First-principles data

SnCoMn2 (No. 216), (111)-plane biaxial strain: -1% by MACE-MPA-0 (machine-learned potential) -> energy relative to the unstrained cell 2.566 meV/atom, mean in-plane stress, positive in tension -3.045 GPa
NiCaF6 (No. 148), +4.5% [1-100] uniaxial strain, lateral dimensions fixed by r2SCAN+rVV10 -> energy relative to the unstrained cell 4.228 meV/atom, uniaxial stress, positive in tension 2.276 GPa
zinc-blende AlAs (F-43m), +4.5% shear strain between [001] and [110] by MS2 -> energy relative to the unstrained cell 8.359 meV/atom, shear stress 2.596 GPa
TaMnIrAl (F-43m), -0.75% uniaxial strain along [111] by optPBE-vdW -> energy relative to the unstrained cell 0.836 meV/atom, uniaxial stress, positive in tension -2.408 GPa